Computed values

Task: estimate the HSE06-D3(BJ) on r2SCAN+rVV10 geometries result for a 5-layer stack of MoS2 in AbA BcB AbA CaC AbA stacking (sites lettered from the bottom, anions in capitals) (remark: not checked against measurements).
Answer: potential step (top vacuum minus bottom vacuum) 2.2 mV and 2D sheet polarization normal to the plane (positive toward the top) 0.019 pC/m

Task: estimate the rev-vdW-DF2 result for a bilayer of WSSe (Se-W-S from the bottom) on MoSe2 midway between AbA BcB and AbA CaC stacking (stacking order: bottom → top, anions: uppercase, in-plane lattices: strained to match) (remark: not checked against measurements).
Answer: potential step (top vacuum minus bottom vacuum) -679.3 mV

Task: estimate the optB86b-vdW result for rhombohedral-stacked bilayer BN (Ab Bc from bottom to top) (out-of-plane pressure of 8 GPa, stacking labeled bottom to top, anions in uppercase) (remark: not checked against measurements).
Answer: potential step (top vacuum minus bottom vacuum) 336.9 mV, interlayer shear frequency ωS in the rigid-layer model 62.5 1/cm, out-of-plane rigid-layer mode frequency 165.9 1/cm and site-averaged interlayer electrostatic potential difference φ_upper − φ_lower 326.5 mV

Q: What does optB86b-vdW give for the H-MoSTe-on-WSe2 bilayer (AbA CbC, upper layer S-Mo-Te from the interface outward) (stacking order: bottom → top, anions: uppercase, in-plane lattices: strained to match) (remark: not checked against measurements)?
A: The potential step (top vacuum minus bottom vacuum) is 1298.1 mV, the interlayer shear frequency ωS in the rigid-layer model is 14.3 1/cm and the out-of-plane rigid-layer mode frequency is 25.8 1/cm.

Task: estimate the rev-vdW-DF2 result for a bilayer of α-In2Se3-type In2S3 (fourfold side down) in AbBcA BcCaB stacking (site order: bottom to top, uppercase = anion) (remark: not checked against measurements; rough, as the gap is nearly or fully closed; a layer's own planes slip at some shifts, so it may keep its form only by symmetry).
Answer: potential step (top vacuum minus bottom vacuum) -2562.0 mV, interlayer shear frequency ωS in the rigid-layer model 16.1 1/cm and out-of-plane rigid-layer mode frequency 24.8 1/cm

Task: estimate the HSE06-D3(BJ) on r2SCAN+rVV10 geometries result for a 3-layer stack of WSi2N4 in AbBcBbA BaAcAaB AbBcBbA stacking (site order: bottom to top, uppercase = anion) (remark: not checked against measurements).
Answer: potential step (top vacuum minus bottom vacuum) 0.0 mV and 2D sheet polarization normal to the plane (positive toward the top) 0.000 pC/m

Q: What does rev-vdW-DF2 give for an AbbA CbA-stacked antiparallel heterobilayer of CdBr2 on InSe (stacking order: bottom → top, anions: uppercase, in-plane lattices: strained to match) (remark: not checked against measurements)?
A: The potential step (top vacuum minus bottom vacuum) is 71.2 mV, the interlayer shear frequency ωS in the rigid-layer model is 13.5 1/cm and the out-of-plane rigid-layer mode frequency is 23.8 1/cm.

Q: What does optB86b-vdW give for double-layer α-In2Se3 with an AbBcA lower layer (4-fold side down) and a BaCcB upper layer (4-fold side up) (biaxial strain ε = +1%, site order: bottom to top, uppercase = anion) (remark: not checked against measurements)?
A: The potential step (top vacuum minus bottom vacuum) is 31.4 mV, the interlayer shear frequency ωS in the rigid-layer model is 13.4 1/cm, the out-of-plane rigid-layer mode frequency is 22.2 1/cm and the site-averaged interlayer electrostatic potential difference φ_upper − φ_lower is 32.1 mV.